ωB97M-V/SMD//B3LYP-D4 gives Si-Ge bond breaking by H₂F₃⁻(aq) in SiGe modeled as a Si(GeH₃)(OH)₂-GeH₃ cluster (3 additional explicit water molecules, 1 M etchant, associative mechanism) (remark: this method missed its lab check) an electronic energy of the third intermediate relative to the separated reactants (with the bond broken and a new group on the center) of -41.8 kJ/mol, an electronic energy of the fourth transition state relative to the separated reactants (5 H transfers) of -23.4 kJ/mol and an electronic energy of the product complex relative to the isolated reactants of -161.5 kJ/mol.

ωB97M-V/SMD//B3LYP-D4 gives the aqueous cleavage of the Si-N bond of Si(NH2)(OH)2-N(SiH3)2 (a cluster model of silicon nitride) by HF (3 further explicit waters, etchant at 1 mol/L, associative path) (remark: this method missed its lab check) an Eel(INT3, adduct) − Eel(separated reactants) of -55.7 kJ/mol, an electronic energy of TS4 (Si–N bond cleavage) relative to the separated reactants of -46.7 kJ/mol and an electronic energy of the product complex relative to the isolated reactants of -139.0 kJ/mol.

ωB97M-V/SMD//B3LYP-D4 gives the Si–N bond-breaking reaction between H₂SO₄ and Si(NH₂)₃-N(SiH₃)₂ (silicon nitride in the cluster approximation) under aqueous conditions (associative reaction path, 1 M etchant as a preformed complex, 3 added explicit waters) (remark: this method missed its lab check) an Eel(INT3, adduct) − Eel(separated reactants) of -174.4 kJ/mol, an electronic energy of the fourth transition state relative to the separated reactants (Si-O forms) of -149.6 kJ/mol, an electronic energy of the adduct formed as the fourth intermediate, taking the reactants at infinite separation as zero of -222.8 kJ/mol, an electronic energy of the fifth transition state relative to the separated reactants (2 H transfers) of -133.1 kJ/mol, an Eel(INT5, adduct) − Eel(separated reactants) of -157.4 kJ/mol and an electronic energy of the sixth transition state relative to the separated reactants (Si-N breaks) of -144.5 kJ/mol.

ωB97M-V/SMD//B3LYP-D4 predicts that the aqueous cleavage of the Si-N bond of Si(OSiH3)2(NH2)-NHSiH3 (a cluster model of silicon oxynitride) by acid hydrolysis with H3O⁺ (3 further explicit waters, etchant at 1 mol/L, associative path) (remark: this method missed its lab check) has an Eel(INT3, adduct) − Eel(separated reactants) of -114.4 kJ/mol, an electronic energy of TS4 (Si–N bond cleavage) relative to the separated reactants of -90.0 kJ/mol and an electronic energy of the product complex relative to the isolated reactants of -129.2 kJ/mol.

ωB97M-V/SMD//B3LYP-D4 gives the aqueous cleavage of the Si-N bond of Si(NH2)F2-N(SiH3)2 (a cluster model of silicon nitride) by HF with H3O⁺ (3 further explicit waters, etchant at 1 mol/L, its parts already together, associative path) (remark: this method missed its lab check) an Eel(INT3, adduct) − Eel(separated reactants) of -167.7 kJ/mol, a ΔE_elec(separated reactants → TS4, H transfer) of -144.1 kJ/mol, an electronic energy of the adduct formed as the fourth intermediate, taking the reactants at infinite separation as zero of -159.2 kJ/mol, a ΔE_elec(separated reactants → TS5, Si–N bond breaking) of -134.2 kJ/mol and an electronic energy of the product complex relative to the isolated reactants of -157.3 kJ/mol.

ωB97M-V/SMD//B3LYP-D4 gives the aqueous cleavage of the Hf-O bond of Hf(OH)3-OHf(OH)3 (a cluster model of HfO2) by HF2⁻ (3 further explicit waters, etchant at 1 mol/L, a path on which the metal first binds the new group) (remark: this method missed its lab check; includes the metal's uptake of water; the metal may hold too few waters; forms with a further bridge, which can be much lower, were left out) an electronic energy of the third intermediate relative to the separated reactants (with the bond whole and a new group other than water on the metal) of -262.0 kJ/mol, an electronic energy of TS4 (Hf–O bond cleavage) relative to the separated reactants of -204.7 kJ/mol and an electronic energy of the product complex relative to the isolated reactants of -212.6 kJ/mol.

ωB97M-V/SMD//B3LYP-D4 gives the aqueous cleavage of the Si-N bond of Si(SiH3)(NH2)2-NHSiH3 (a cluster model of silicon-rich nitride) by water (helped by H3PO4) (3 further explicit waters, etchant at 1 mol/L, associative path) (remark: this method missed its lab check) an Eel(INT3, adduct) − Eel(separated reactants) of -108.1 kJ/mol, a ΔE_elec(separated reactants → TS4, H transfer) of -100.2 kJ/mol, an electronic energy of the adduct formed as the fourth intermediate, taking the reactants at infinite separation as zero of -120.9 kJ/mol, a ΔE_elec(separated reactants → TS5, Si–N bond breaking) of -91.3 kJ/mol and an electronic energy of the product complex relative to the isolated reactants of -159.3 kJ/mol.

ωB97M-V/SMD//B3LYP-D4 predicts that F⁻-induced Si-O bond rupture with NH₄⁺ present in the SiF₃-OSi(OH)₃ cluster model of SiO₂ in aqueous media (associative reaction path, 1 M etchant as a preformed complex, 3 added explicit waters) (remark: this method missed its lab check) has an Eel(INT3, adduct) − Eel(separated reactants) of -80.5 kJ/mol, a ΔE_elec(separated reactants → TS4, H transfer) of -80.4 kJ/mol, an electronic energy of the adduct formed as the fourth intermediate, taking the reactants at infinite separation as zero of -92.6 kJ/mol, a ΔE_elec(separated reactants → TS5, Si–O bond breaking) of -88.9 kJ/mol and an electronic energy of the product complex relative to the isolated reactants of -110.6 kJ/mol.